| Formula | Case | Theory | Remark | Result |
|---|---|---|---|---|
| free-standing ZrO2 slab (parent phase: polar orthorhombic Pca21, orientation: (011), cation layers: 8) | polar axis: c, adsorbed HCl: 3 per face, cell area: 38 Å² | one-shot HSE06 on r2SCAN+rVV10 orbitals and geometries | not checked against measurements; includes the effect of the field from its faces' net charge; it may have no barrier to the lower form; only metastable | slab energy in excess of the bulk crystal and free HCl at 0 K, divided by the total area of both surfaces 0.063 J/m²; excess energy over the bulk monoclinic (P21/c) polymorph and free HCl molecules at 0 K 81.1 meV per cation |
| a free-standing (001) film of 4 cation layers cut from polar orthorhombic (Pca21) HfO2 | polar axis c, with 2 H2O taken up on each face per 26 Å² cell | one-shot HSE06 on r2SCAN+rVV10 orbitals and geometries | not checked against measurements; includes the effect of the field from its faces' net charge; it may have no barrier to the lower form; only metastable | slab energy in excess of the bulk crystal and free H2O at 0 K, divided by the total area of both surfaces 0.118 J/m²; excess energy over the bulk monoclinic (P21/c) polymorph and free H2O molecules at 0 K 120.1 meV per cation |
| free-standing Hf0.5Zr0.5O2 slab (parent phase: polar orthorhombic Pca21, orientation: (111), cation layers: 5) | c as the polar axis, Hf layers alternating with Zr layers, each surface carrying 5 adsorbed H2O per 45 Å² | PBEsol on r2SCAN+rVV10 geometries | not checked against measurements; includes the effect of the field from its faces' net charge | slab energy in excess of the bulk crystal and free H2O at 0 K, divided by the total area of both surfaces -0.517 J/m²; excess energy over the bulk monoclinic (P21/c) polymorph and free H2O molecules at 0 K -91.3 meV per cation |